Calculated properties

Within HSE06 hybrid DFT, a (100)-oriented surface of tetragonal CoPt₂Ni in I4/mmm (7.5 Å film) (remark: doubtful: it includes the strain energy of another functional's geometry) is found to have a surface energy per unit area of 1.98 J m-2.